First-principles data

When cubic yttrium phosphide (YP) (Pm-3m, no. 221) is calculated with DFT-HSE06 (remark: doubtful), the ⟨vF⟩ is 5.129 10⁵ m/s.
We ran DFT-HSE06 on monoclinic Ag₅BiO₅ (C2/m, no. 12) (+1.6% isotropic strain within the (001) plane) and found that its calculated band-gap energy is 0.00 eV.